Be5Si2N6 (P21212) by HSE06 -> calculated band-gap energy 4.49 eV